La5Ag [P4/mmm] / r2SCAN / optical dielectric constant (real part, 633 nm) -7.7 / dielectric loss factor ε″ at 633 nm wavelength 21
Ti3CoBe8 [R3m] / r2SCAN / optical dielectric constant (real part, 633 nm) 2.9 / dielectric loss factor ε″ at 633 nm wavelength 28
CaZn2GaSi [I-4m2] / r2SCAN / optical dielectric constant (real part, 633 nm) -3.3 / dielectric loss factor ε″ at 633 nm wavelength 30
Y5Au4Zn [P4/mmm] / r2SCAN / optical dielectric constant (real part, 633 nm) -2.7 / dielectric loss factor ε″ at 633 nm wavelength 8.6
Sr5Ga2Sn5 [C2/m] / r2SCAN / optical dielectric constant (real part, 633 nm) -0.21 / dielectric loss factor ε″ at 633 nm wavelength 18
LaIr2Ga5 [Immm] / r2SCAN / optical dielectric constant (real part, 633 nm) -1.3 / dielectric loss factor ε″ at 633 nm wavelength 19
Ca2MgZn3 [P63/mmc] / r2SCAN / optical dielectric constant (real part, 633 nm) -18 / dielectric loss factor ε″ at 633 nm wavelength 11
ZrTeS [P63mc] / r²SCAN+rVV10 / optical dielectric constant (real part, 633 nm) 0.44 / dielectric loss factor ε″ at 633 nm wavelength 9.2
Ni3Cu [I4/mmm] / r2SCAN / optical dielectric constant (real part, 633 nm) -14 / dielectric loss factor ε″ at 633 nm wavelength 18
SrMg2Pt2 [I4/mmm] / r2SCAN / optical dielectric constant (real part, 633 nm) 3.7 / dielectric loss factor ε″ at 633 nm wavelength 13
Mg3Pt2In [Cmmm] / r2SCAN / optical dielectric constant (real part, 633 nm) -10 / dielectric loss factor ε″ at 633 nm wavelength 13
Y2Mo2Si2C [C2/m] / r2SCAN / optical dielectric constant (real part, 633 nm) 6.3 / dielectric loss factor ε″ at 633 nm wavelength 21